First-principles data

Formula & Space group & Functional & V/N [A^3/atom] \\
\hline
MgZrN2 & Pnma & HSE06 & 13 \\
SrCaTi2O6 & I-42m & rigid-ion Morse (force field) & 12 \\